Simulation summary

post-perovskite MgGeO3 (Cmcm), +1% biaxial strain in the (100) plane / r²SCAN / lattice constant a 2.804 Å / lattice constant b 9.435 Å / lattice constant c 7.000 Å / density 5.199 g/cm³ / mean distance to the nearest neighbour 1.936 Å / shortest distance from O to its first shell of neighbours 1.909 Å; vs experiment: unstrained MgGeO3 (ilmenite, R-3): density 4.97 g/cm³
Sn2NaKCl6 (R3) / r²SCAN / lattice constant a 7.695 Å / lattice constant c 18.90 Å / density 2.633 g/cm³ / mean distance to the nearest neighbour 2.665 Å
CdNi4Nd (F-43m) / GGA-PBEsol / lattice constant a 6.969 Å / density 9.646 g/cm³ / mean distance to the nearest neighbour 2.592 Å
AsSeI (P2_1/m) / r²SCAN+D3(BJ) / lattice constant a 6.805 Å / lattice constant b 3.911 Å / lattice constant c 6.871 Å / density 5.106 g/cm³ / mean distance to the nearest neighbour 2.645 Å / mean distance from I to its 3 nearest neighbours 3.067 Å